| crystal | case | method | remark | result |
|---|---|---|---|---|
| bare β-Si3N4(0001) | surface Si atom (bonded to 3 N, and to O of the adsorbate; 0.6 Å below the adsorbate-free surface's top heavy atom) beside adsorbed atomic O, coverage 0.67 per nm² | r2SCAN on r2SCAN+rVV10 geometries | the surface is metastable, as it has a lower form; a bond of the surface opens | net Bader charge of the silicon atom in the ground state 3.04 e; Bader charge on Si in the core-hole state, including the charge of the hole 2.81 e |
| Ni–Br pair (neutral atoms, isolated) | lowest electronic state found, relative to the separate atoms | scalar-relativistic LDA | not checked against measurements | E_int at R = 0.25 Å 9997.0 eV; E_int at R = 0.3 Å 6603.4 eV; E_int at R = 0.35 Å 4370.8 eV; E_int at R = 0.4 Å 2986.5 eV; E_int at R = 0.45 Å 2125.2 eV; E_int at R = 0.5 Å 1554.2 eV |